Simulation summary

Crystal, System, Theory, Remark, "Ga 1s binding energy shift without final-state effects, relative to the Ga average in the defect-free film [eV]", "Ga 1s binding energy shift in the initial-state approximation, relative to the same atom without the defect [eV]"
amorphous InGaZnO4, "Ga atom (bonded to 4 O; 3.57 Å from the defect) at an O vacancy (charge +2; the missing O was bonded to 2 In and 1 Ga; nearest metals In at 2.3 Å, In at 2.5 Å, Ga at 3.0 Å, In at 3.2 Å and Ga at 3.4 Å)", r²SCAN, "not checked against measurements; a learned potential made the glass; without the cell's charged background, about 0.2 eV higher per unit of positive charge; with the core hole its sign may differ", 0.01, 0.04